Computed values

HSE06-D3(BJ)//r2SCAN+rVV10 gives the reaction O-[C6H15Si]* + MoO2Cl2 → O-MoOCl2(O[C6H15Si])* at a full inhibitor layer of butyl(dimethylamino)dimethylsilane (bound by SiMe2(nBu)(NMe2) + H* → SiC6H15* + C2H7N; 2.1 per nm²) on amorphous SiO2 with 4.1 OH per nm² (1.45 nm² cell) (remark: not checked against measurements; one patch of a glass that a learned potential made; the slab has a lower form) an ETS − E(separated reactants) of 1.37 eV, a barrier height measured from the adsorbed state of 2.06 eV and a ΔE_rxn (separated reactants → adsorbed products) of -0.53 eV.